Computed values

Q: What does the Bethe-Salpeter equation (on r2SCAN's bands) give for orthorhombic KLuP2S6 in Fdd2 (gap: HSE06)?
A: The BSE-calculated electron–hole binding energy of the lowest-lying spin-singlet exciton is 1.109 eV, the E(first bright exciton) − E(S1) is 272 meV, the offset above S1 of the lowest singlet exciton that is not optically dark is 0.000 meV, the total oscillator strength f_tot of the first bright exciton is 0.14 per nm³, the oscillator strength f of the lowest-energy bright exciton, maximized over light polarization is 0.4 per nm³ and the singlet–triplet exchange splitting of the lowest exciton is 258.3 meV.

Q: What does the Bethe-Salpeter equation (on r2SCAN's bands) give for Cs2AgBiF6 in Fm-3m (gap: HSE06)?
A: The BSE-calculated electron–hole binding energy of the lowest-lying spin-singlet exciton is 2.238 eV, the E(first bright exciton) − E(S1) is 1292 meV, the total oscillator strength f_tot of the first bright exciton is 5.03 per nm³, the oscillator strength f of the lowest-energy bright exciton, maximized over light polarization is 5.0 per nm³ and the singlet–triplet exchange splitting of the lowest exciton is 410.4 meV.

Q: What does the Bethe-Salpeter equation (on r2SCAN's bands) give for tetragonal Tl2CdF4 in I4/mmm?
A: The BSE-calculated electron–hole binding energy of the lowest-lying spin-singlet exciton is 0.750 eV.

Task: estimate the the Bethe-Salpeter equation (on r2SCAN's bands) result for tetragonal ordered Rb0.2Li0.8F in I41/amd.
Answer: BSE-calculated electron–hole binding energy of the lowest-lying spin-singlet exciton 1.774 eV, E(first bright exciton) − E(S1) 0.000 meV, offset above S1 of the lowest singlet exciton that is not optically dark 0.000 meV, total oscillator strength f_tot of the first bright exciton 4.23 per nm³, oscillator strength f of the lowest-energy bright exciton, maximized over light polarization 12.7 per nm³ and singlet–triplet exchange splitting of the lowest exciton 309.6 meV

Q: What does the Bethe-Salpeter equation (on r2SCAN's bands) give for orthorhombic Sr2SiSe4 in Ama2?
A: The BSE-calculated electron–hole binding energy of the lowest-lying spin-singlet exciton is 0.256 eV and the offset above S1 of the lowest singlet exciton that is not optically dark is 74 meV.

Task: estimate the the Bethe-Salpeter equation (on r2SCAN's bands) result for triclinic InHf2NbO8 in P1.
Answer: BSE-calculated electron–hole binding energy of the lowest-lying spin-singlet exciton 0.598 eV, E(first bright exciton) − E(S1) 159 meV, total oscillator strength f_tot of the first bright exciton 0.24 per nm³, oscillator strength f of the lowest-energy bright exciton, maximized over light polarization 0.7 per nm³ and singlet–triplet exchange splitting of the lowest exciton 104.3 meV

Q: What does the Bethe-Salpeter equation (on r2SCAN's bands) give for Al3BO6 in P21?
A: The BSE-calculated electron–hole binding energy of the lowest-lying spin-singlet exciton is 0.629 eV, the E(first bright exciton) − E(S1) is 0.000 meV, the total oscillator strength f_tot of the first bright exciton is 0.90 per nm³, the oscillator strength f of the lowest-energy bright exciton, maximized over light polarization is 2.7 per nm³ and the singlet–triplet exchange splitting of the lowest exciton is 74.1 meV.

Task: estimate the the Bethe-Salpeter equation (on r2SCAN's bands) result for trigonal Rb2AlTi2BO8 in P3 (gap: HSE06).
Answer: BSE-calculated electron–hole binding energy of the lowest-lying spin-singlet exciton 2.089 eV, E(first bright exciton) − E(S1) 235 meV, total oscillator strength f_tot of the first bright exciton 0.73 per nm³, oscillator strength f of the lowest-energy bright exciton, maximized over light polarization 1.1 per nm³ and singlet–triplet exchange splitting of the lowest exciton 284.5 meV

Task: estimate the the Bethe-Salpeter equation (on r2SCAN's bands) result for rhombohedral NaLuHf2O6 in R3 (gap: HSE06).
Answer: BSE-calculated electron–hole binding energy of the lowest-lying spin-singlet exciton 0.773 eV, E(first bright exciton) − E(S1) 0.000 meV, total oscillator strength f_tot of the first bright exciton 1.78 per nm³, oscillator strength f of the lowest-energy bright exciton, maximized over light polarization 2.7 per nm³ and singlet–triplet exchange splitting of the lowest exciton 71.8 meV

Q: What does the Bethe-Salpeter equation (on r2SCAN's bands) give for orthorhombic NaH2PO4 in Fdd2 (gap: HSE06)?
A: The BSE-calculated electron–hole binding energy of the lowest-lying spin-singlet exciton is 1.206 eV, the E(first bright exciton) − E(S1) is 0.000 meV, the total oscillator strength f_tot of the first bright exciton is 0.49 per nm³, the oscillator strength f of the lowest-energy bright exciton, maximized over light polarization is 1.5 per nm³ and the singlet–triplet exchange splitting of the lowest exciton is 269.2 meV.

Task: estimate the the Bethe-Salpeter equation (on r2SCAN's bands) result for rhombohedral Ba4S3Cl2 in R-3m (gap: HSE06).
Answer: BSE-calculated electron–hole binding energy of the lowest-lying spin-singlet exciton 0.575 eV, E(first bright exciton) − E(S1) 0.000 meV, total oscillator strength f_tot of the first bright exciton 0.10 per nm³, oscillator strength f of the lowest-energy bright exciton, maximized over light polarization 0.2 per nm³ and singlet–triplet exchange splitting of the lowest exciton 96.2 meV

Q: What does the Bethe-Salpeter equation (on r2SCAN's bands) give for orthorhombic Li2SrGeO4 in Ama2?
A: The BSE-calculated electron–hole binding energy of the lowest-lying spin-singlet exciton is 0.701 eV, the E(first bright exciton) − E(S1) is 0.000 meV, the total oscillator strength f_tot of the first bright exciton is 1.25 per nm³, the oscillator strength f of the lowest-energy bright exciton, maximized over light polarization is 3.8 per nm³ and the singlet–triplet exchange splitting of the lowest exciton is 273.8 meV.

Task: estimate the the Bethe-Salpeter equation (on r2SCAN's bands) result for cubic KLiMoO4 in P213.
Answer: BSE-calculated electron–hole binding energy of the lowest-lying spin-singlet exciton 3.258 eV, E(first bright exciton) − E(S1) 319 meV, offset above S1 of the lowest singlet exciton that is not optically dark 319 meV, total oscillator strength f_tot of the first bright exciton 0.23 per nm³, oscillator strength f of the lowest-energy bright exciton, maximized over light polarization 0.2 per nm³ and singlet–triplet exchange splitting of the lowest exciton 477.5 meV

Q: What does the Bethe-Salpeter equation (on r2SCAN's bands) give for kyawthuite (BiSbO4)?
A: The BSE-calculated electron–hole binding energy of the lowest-lying spin-singlet exciton is 0.416 eV and the singlet–triplet exchange splitting of the lowest exciton is 127.8 meV.

Task: estimate the the Bethe-Salpeter equation (on r2SCAN's bands) result for cubic perovskite CsCaCl3.
Answer: BSE-calculated electron–hole binding energy of the lowest-lying spin-singlet exciton 1.395 eV, E(first bright exciton) − E(S1) 94 meV, total oscillator strength f_tot of the first bright exciton 10.08 per nm³ and oscillator strength f of the lowest-energy bright exciton, maximized over light polarization 10.1 per nm³

Task: estimate the the Bethe-Salpeter equation (on r2SCAN's bands) result for trigonal Li2CO3 in P3121.
Answer: BSE-calculated electron–hole binding energy of the lowest-lying spin-singlet exciton 4.087 eV, E(first bright exciton) − E(S1) 2385 meV, offset above S1 of the lowest singlet exciton that is not optically dark 1679 meV and singlet–triplet exchange splitting of the lowest exciton 299.8 meV